| crystal | space group | theory | result |
|---|---|---|---|
| Sr$_{4}$OSe$_{3}$ | Pmmm | MACE-MPA-0 (machine-learned potential) | shear modulus (Hill average) 20.75 GPa; Young's modulus (Hill average) 54.34 GPa; Poisson's ratio (Hill average) 0.309; longitudinal speed of sound in a polycrystal 4.101 km/s; transverse speed of sound in a polycrystal 2.155 km/s; elastic Debye temperature 236.2 K |
| ordered HgS$_{0.6}$Se$_{0.4}$ | R3m | Stillinger-Weber (force field) | shear modulus (Hill average) 21.81 GPa; Young's modulus (Hill average) 58.49 GPa; elastic constant C11 92.25 GPa; elastic constant C12 48.23 GPa; elastic constant C13 43.41 GPa; elastic constant C33 96.11 GPa |